DFT results

Compound	Symmetry	Theory	Remark	Highest Γ-point phonon frequency [1/cm]
tetragonal Cs2NiBrCl5	I4mm, #107	DFT (PBEsol)	without LO-TO splitting	356